DFT results

According to r2SCAN, the Y_Al–Mg_Al pair in wurtzite AlN [P6_3mc, no. 186] (charge -1) (remark: such values missed their lab check, which had only other elements) has an initial-state Al 2p core-level binding energy shift relative to the pristine crystal, averaged over 2 atoms at 2.8 Å from the defect center (lower value of 2 inequivalent site types at that distance) of -0.71 eV, an Al 2p BE(defective) − BE(pristine), initial state only, single atom, higher-valued of 2 kinds of site at 2.8 Å from the defect centre of -0.65 eV, an Al 2p initial-state CLS (binding-energy scale, perfect-crystal reference) of one atom at a distance of 3.7 Å from the defect centre of -0.26 eV, an initial-state Al 2p core-level shift (CLS) in binding energy vs. pristine bulk, mean over 2 atoms 4.1 Å from the defect centre of -0.62 eV and an initial-state Al 2p core-level shift (CLS) in binding energy vs. pristine bulk, mean over 2 atoms 4.3 Å from the defect centre of -0.56 eV. According to r2SCAN, C on Al's site next to La on Al's site in α-Al2O3 [R-3c] (charge -1) (remark: such values missed their lab check, which had only other elements) has an Al 2p initial-state CLS (binding-energy scale, perfect-crystal reference) of one atom at a distance of 2.6 Å from the defect centre of -0.13 eV, an Al 2p initial-state CLS (binding-energy scale, perfect-crystal reference) of one atom at a distance of 3.6 Å from the defect centre of -0.22 eV and an Al 2p initial-state CLS (binding-energy scale, perfect-crystal reference) of one atom at a distance of 4.1 Å from the defect centre of -0.26 eV.